DFT results

Calculations on Sn-alloyed anatase TiO2 with 1 Sn on the Ti sublattice per 8 formula units (epitaxial (001) film, 0% in-plane biaxial strain, P-42m symmetry) with GGA-PBEsol (remark: not checked against measurements) yield a strain energy E_strain relative to the zero-stress cell of 0.0 meV per formula unit and a ⟨σ∥⟩ (tension positive) of 0.0 GPa. With r2SCAN+rVV10, we obtain for TiO2 in the rutile structure with Al on 2 of the Ti sites and 1 O site left vacant in 8 formula units (lowest-energy arrangement considered, 0% biaxial epitaxial strain, (110) film, space group Cm, No. 8) (remark: not checked against measurements) a strain energy E_strain relative to the zero-stress cell of 0.0 meV per formula unit and a ⟨σ∥⟩ (tension positive) of 0.0 GPa. Calculations on TiO2 in the anatase structure (epitaxial (001) film, +0.5% in-plane biaxial strain, I41/amd symmetry) with LDA (remark: not checked against measurements) yield a strain energy E_strain relative to the zero-stress cell of 1.6 meV per formula unit and a ⟨σ∥⟩ (tension positive) of 1.5 GPa. With GGA-PBEsol, we obtain for rutile TiO2 with 1 Al for Ti and 1 F for O in 8 formula units (lowest arrangement found, (101) film clamped to the lattice of IrO2, space group P1) (remark: not checked against measurements; for one orientation of the dopants) a strain energy E_strain relative to the zero-stress cell of 8.1 meV per formula unit, a ⟨σ∥⟩ (tension positive) of -2.5 GPa, an in-plane misfit strain from the basal lattice constant (tensile positive) of -2.40 % and an in-plane strain imposed via lattice parameter c (positive = tensile) of 7.49 %.